First-principles data

Sc2CSb (P6_3/mmc) by r2SCAN => mean imaginary part of the interband dielectric function from 800 to 2500 nm 25
Al2Pt3Ni (Cmmm) by r2SCAN => mean imaginary part of the interband dielectric function from 800 to 2500 nm 35
La2NiSn2 (C2/m) by r2SCAN => mean imaginary part of the interband dielectric function from 800 to 2500 nm 26
BiSb2 (P-3m1) by r2SCAN+rVV10 => mean imaginary part of the interband dielectric function from 800 to 2500 nm 67
Ir2Ca2Si (C2/c) by r2SCAN => mean imaginary part of the interband dielectric function from 800 to 2500 nm 24
PtCuBa2O6 (P-3m1) by r2SCAN+U => mean imaginary part of the interband dielectric function from 800 to 2500 nm 2.0
ordered Hf0.25Zr0.75Mo2 (R3m) by r2SCAN => mean imaginary part of the interband dielectric function from 800 to 2500 nm 38
NiNbSrAs2 (I-4m2) by r2SCAN => mean imaginary part of the interband dielectric function from 800 to 2500 nm 10
Co9VNb2 (P4/mmm) by r2SCAN => mean imaginary part of the interband dielectric function from 800 to 2500 nm 35
Pt5RuZr2 (Pbam) by r2SCAN => mean imaginary part of the interband dielectric function from 800 to 2500 nm 27
PdRhLaSbAs (P4/nmm) by r2SCAN => mean imaginary part of the interband dielectric function from 800 to 2500 nm 25
ordered Ti2Ga2.5Al0.5 (P4/m) by r2SCAN => mean imaginary part of the interband dielectric function from 800 to 2500 nm 31
CuZrAs2 (I4/mmm) by r2SCAN => mean imaginary part of the interband dielectric function from 800 to 2500 nm 40
ScNi6Si6 (P6/mmm) by r2SCAN => mean imaginary part of the interband dielectric function from 800 to 2500 nm 32
GaRu4Mn2Ge (R-3m) by r2SCAN => mean imaginary part of the interband dielectric function from 800 to 2500 nm 31
Fe2RhCu (I4/mmm) by r2SCAN => mean imaginary part of the interband dielectric function from 800 to 2500 nm 28
Zn2YCa (P4/mmm) by r2SCAN => mean imaginary part of the interband dielectric function from 800 to 2500 nm 29
Cu9Ag (Cmmm) by r2SCAN => mean imaginary part of the interband dielectric function from 800 to 2500 nm 2.5
Ga6PtPdBa2 (R-3m) by r2SCAN => mean imaginary part of the interband dielectric function from 800 to 2500 nm 36
ordered Sr0.5Ca0.5La (R3m) by r2SCAN => mean imaginary part of the interband dielectric function from 800 to 2500 nm 33
PdNaRbSb2 (Cmcm) by r2SCAN+rVV10 => mean imaginary part of the interband dielectric function from 800 to 2500 nm 15
ZnAuHf (P-62m) by r2SCAN => mean imaginary part of the interband dielectric function from 800 to 2500 nm 27
IrSr2 (C2/m) by r2SCAN => mean imaginary part of the interband dielectric function from 800 to 2500 nm 19
ordered Rb0.5Na0.5In2 (P6/mmm) by r2SCAN => mean imaginary part of the interband dielectric function from 800 to 2500 nm 14